Computed values

We ran LAK on r2SCAN geometries on an O atom (bonded to 2 In and 1 Zn; 2.84 Å from the defect) at an O vacancy holding one H (charge +1; as H on metal; the missing O was bonded to 1 In, 1 Ga and 2 Zn; nearest metals Ga at 1.9 Å, Zn at 2.0 Å, In at 2.3 Å, Zn at 2.6 Å and Ga at 3.5 Å) in low-density amorphous InGaZnO4 (5.53 g/cm³) (remark: such values missed their lab check; a learned potential made the glass) and found that its ¹⁷O quadrupole coupling constant (C_Q) is 4.79 MHz.